Calculated properties

MgSi2O5 (space group P2/c, no. 13) | DFT-r2SCAN | theoretical density: 2.80 g/cm³ | E_coh: 6.17 eV/atom
columbite NiNb2O6 | r2SCAN+U (remark: the magnetic order is undecided) | magnetic moment: 0.2 μB/atom
Co5NiPt2 (space group P2/m, no. 10) | DFT-r2SCAN | theoretical density: 12.79 g/cm³ | signed distance to the hull of all other phases (positive above): 61 meV/atom | E_coh: 5.01 eV/atom | D(EF): 0.69 per eV per atom
YAl2 (space group I4_1/amd, no. 141), compare: structure | RPBE against the same structure relaxed again | RPBE energy relative to the lower-energy structure reported for its trial: 116 meV/atom